DFT results

Crystal; Symmetry; System; Method; Result
In2PSb; P3m1; -; DFT (PBE); "theoretical gap between filled and empty levels 0.000 eV; theoretical widest gap near the Fermi level 0.318 eV"
InGaS2; #187; neutral gallium-on-indium antisite (Ga_In), 32-atom cell; HSE06@PBE; theoretical gap between filled and empty levels 1.770 eV
HfSiO4 (hafnium silicate); #4; iron replacing silicon (Fe_Si) (site 1 of 2), 1 in 4; HSE06 hybrid DFT; "theoretical gap between filled and empty levels 2.764 eV; net spin moment of the cell 4 μB; largest spin moment on one atom 3.024 μB"
Li2GaAlGe2; #160; -; AM05; theoretical gap between filled and empty levels 0.036 eV